{"formula": "ZnInGaO4", "sg": "R3m", "case": "Mn on Zn's site, ordered model, charge +3, 2 unpaired electrons, no free-carrier scattering, 1e20 defects/cm³, averaged over directions", "xc": "HSE06 (partly with r2SCAN force constants) + T-matrix and Boltzmann transport", "remark": "the same calculation in r2SCAN missed its lab check on dopants that give free carriers; the defect's scattering is probably a little low; leaves out scattering by the defect's spin or reorientation; the real, disordered material conducts heat much less well", "lattice thermal conductivity κL at 300 K for a boundary mean free path of 20 nm [W m⁻¹ K⁻¹]": 4.40, "lattice thermal conductivity κL at 300 K for a boundary mean free path of 100 nm [W m⁻¹ K⁻¹]": 6.76, "lattice thermal conductivity κL at 300 K for a boundary mean free path of 1000 nm [W m⁻¹ K⁻¹]": 10.6}
{"formula": "zinc selenide", "case": "As replacing Zn, charge +1, no free-carrier scattering, 1e20 defects/cm³", "xc": "HSE06 (partly with r2SCAN force constants) + T-matrix and Boltzmann transport", "remark": "the same calculation in r2SCAN missed its lab check on dopants that give free carriers; the defect's scattering is probably a little low; from a small supercell, whose images affect the defect strongly", "lattice thermal conductivity κL at 300 K for a boundary mean free path of 20 nm [W m⁻¹ K⁻¹]": 3.20, "lattice thermal conductivity κL at 300 K for a boundary mean free path of 100 nm [W m⁻¹ K⁻¹]": 5.36, "lattice thermal conductivity κL at 300 K for a boundary mean free path of 1000 nm [W m⁻¹ K⁻¹]": 7.73}